Crystal, System, Method, Remark, Mean nearest-neighbour distance of cadmium [Å], Displacement of the Cd atom from its ideal lattice site [Å], Average first-shell distance around the replaced atom in the undoped lattice [Å]
P-4m2 GaAlAs₂ doped with 1.4×10²¹ cm⁻³ Cd (12.5% of the Al sites), "neutral dopants periodically arranged in the ordered alloy, cell fixed to the undoped r2SCAN one, site point group -42m", r2SCAN, not checked against measurements, 2.580, 0.00, 2.454